DFT results

formula & space group & system & method & remark & result & experiment \\
\hline
a-InGaZnO4 (low density, 4.75 g/cc) & - & nearest metal to an H on metal at an O vacancy holding one H (charge +1) & LAK on r2SCAN geometries & such values missed their lab check; a learned potential made the glass & mean absolute ⁶⁷Zn quadrupolar coupling constant C_Q over 4 sites where that atom is Zn 24.3 MHz; minimum magnitude of the ⁶⁷Zn quadrupolar coupling constant C_Q over 4 sites where that atom is Zn 19.4 MHz; 4-site maximum of the magnitude of C_Q = eQV_zz/h for Zn-67 where the atom in question is Zn 31.3 MHz; variability (1 SD) in the magnitude of the ⁶⁷Zn QCC (C_Q) across 4 Zn-occupied sites 5.4 MHz & - \\
zircon (ZrSiO4) & - & silicon–oxygen divacancy (V(Si)–V(O)), charge state -2 & DFT-r2SCAN & - & net Bader charge of one oxygen atom located 2.0 Å from the centre of the defect -1.16 e; average partial charge from Bader analysis of 2 oxygen atoms 2.2 Å away from the defect center -1.18 e; net Bader charge of one zirconium atom located 2.6 Å from the centre of the defect 2.68 e; average partial charge from Bader analysis of 2 oxygen atoms 3.0 Å away from the defect center -1.49 e; net Bader charge of one zirconium atom located 3.0 Å from the centre of the defect 2.70 e; average partial charge from Bader analysis of 3 oxygen atoms 3.1 Å away from the defect center -1.49 e & - \\
Li-Cd-Pb compound Li2CdPb & F-43m, no. 216 & structure optimized with r2SCAN & r2SCAN+SOC & the lattice has imaginary phonons at 295 K in one or more functionals & ρ₀λ product (constant mean free path approximation) 62.2 ×10⁻¹⁶ Ω m² & - \\
gallium arsenide (GaAs) & F-43m, no. 216 & - & RPBE & - & cell length a 5.805 Å & a = 5.65 Å (300 K) \\
Si–O bond scission in aqueous Si(OH)3-OSiH3, a molecular model of SiO2, by H2O with the aid of H2SO4 & - & associative mechanism, 3 additional explicit waters, preformed etchant complex at 1 mol/L & PBE0-D3(BJ)/SMD//B3LYP-D4 & this method missed its lab check & Gibbs free energy of the reactant complex relative to the separated reactants at 25 °C 12.0 kJ/mol; Gibbs free energy of the first transition state (Si-O bond formation and H transfer) relative to the separated reactants at 25 °C 69.3 kJ/mol; ΔG of the first intermediate (adduct) vs. separated reactants at 25 °C 64.7 kJ/mol; relative Gibbs energy of the adduct INT2 (25 °C, separated reactants as zero) 73.9 kJ/mol; Gibbs free energy of the product complex relative to the separated reactants at 25 °C 28.7 kJ/mol & - \\
β-silicon nitride & - & interstitial Au atom (Au(i)), charge 0, spin 1/2, about C3h symmetry, nucleus: N with 3 Si at 1.73 to 1.74 Å, 5.42 Å from the atom with the most spin, mean of 6 alike & PBEsol on HSE06 geometries & - & ¹⁴N isotropic hyperfine coupling constant 1.09 MHz; ¹⁴N dipolar HFCC A_dip (A∥ = A_iso + 2A_dip) 0.14 MHz; e²Qq/h (¹⁴N) -2.21 MHz; net spin within the atom's Voronoi cell 0.003 electrons & - \\
zinc blende aluminum phosphide & F-43m, no. 216 & Ti on the Al site (Ti(Al)) & r2SCAN with HSE06 band edges & less sure for a partly filled d or f shell; a charge may not be stable; this method missed its lab check & E(0/−1) - E_VBM 2.19 eV; E_CBM - E(0/−1) 0.09 eV & - \\
gaseous GeCl2(PH3) & - & name: dichloro(phosphine)germanium & binary-encounter-Bethe (BEB) theory on Hartree-Fock orbitals with an ωB97M-V threshold & not checked against measurements & total electron-impact ionization cross section Q_ion(70 eV) 14.5 Å²; total electron-impact ionization cross section Q_ion(100 eV) 13.6 Å²; total electron-impact ionization cross section Q_ion(200 eV) 10.2 Å²; total electron-impact ionization cross section Q_ion(500 eV) 5.72 Å²; total electron-impact ionization cross section Q_ion(1000 eV) 3.40 Å² & - \\
(2×2)-O/Ru(0001) (0.25 ML, hcp hollow) & - & O atom (bonded to H and C, and to Ru of the surface; donating an H bond to O) of intact adsorbed EtOH, surface concentration Γ = 0.99 nm⁻² & PBEsol ΔSCF on r2SCAN+rVV10 geometries & - & binding energy E_b of the oxygen 1s level with respect to the Fermi energy after calibration to one experimental line 533.07 eV & - \\
aluminum and tantalum co-doped tetragonal-phase Hf0.5Zr0.5O2 (P42/nmc), at 6.25% and 6.25% of cation sites, respectively & - & Hf14Zr14Al2Ta2O64 SQS supercell, one configuration, matched to the polar phase's (001) plane at -2% biaxial strain, own lowest-energy orientation & r2SCAN+rVV10 & the tetragonal cell is distorted, and is tetragonal only on average & mean atomic charge of Al from Bader analysis 2.59 e; mean atomic charge of Hf from Bader analysis 2.73 e; mean atomic charge of Zr from Bader analysis 2.69 e; mean atomic charge of Ta from Bader analysis 3.03 e; mean atomic charge of O from Bader analysis -1.36 e & - \\
In-Ga-Zn oxide (amorphous, 2:1:1 metal atomic ratio) & - & O atom (bonded to 2 In, 1 Ga and 1 Zn; to 1 In, 1 Ga and 1 Zn without the defect; 3.88 Å from the defect) at interstitial H (charge -1; as H on metal; nearest metals In at 1.8 Å, Ga at 2.4 Å, In at 2.6 Å, In at 3.2 Å and Zn at 3.4 Å) & HSE06 on r2SCAN geometries & such values missed their lab check; a learned potential made the glass; usually not the lowest form at this charge; includes a lasting rearrangement of the glass & C_Q (e²qQ/h) of ¹⁷O 1.77 MHz & - \\
HfO2:B (12.5 cat%) in the monoclinic P21/c phase with compensating V_O on 3.12% of sites & - & zero stress, one Hf28B4O62 special quasirandom structure (SQS) & r2SCAN+rVV10 & - & mean atomic charge of B from Bader analysis 2.43 e; mean atomic charge of Hf from Bader analysis 2.72 e; mean atomic charge of O from Bader analysis -1.39 e & - \\